Simulation summary

Formula  Space group  System  Theory  Surface energy relative to the bulk and H2 molecules [J/m²]
diamond-cubic Ge  Fd-3m  (111) surface, 10.0 Å film, hydrogen-capped  PBE  0.294
rhombohedral ordered Si0.5Ge0.5  R-3m, rhombohedral  (10-10) face, H-capped slab of thickness 4.6 Å  MACE-MPA-0 (machine-learned potential)  0.291